{"formula": "thermal ALD of MoSi₂ with MoF₅ precursor followed by SiH₂I₂ co-reactant on MoSi₂(10-11) (hexagonal phase, Si termination)", "case": "doses: 10 Pa for 2 s then 100 Pa for 10 s, with 5 s purges", "xc": "a mean-field microkinetic model on rev-vdW-DF2 (worse than guessing on published processes)", "remark": "this model missed its lab check; some by-products' volatility is assumed; saturation is unsure, as dense layers rebuild the surface; self-limited growth; the amount may depend on the film's assumed reach", "net Mo growth per cycle (400 °C) [atoms/nm²]": 12, "net Si growth per cycle (400 °C) [atoms/nm²]": 23}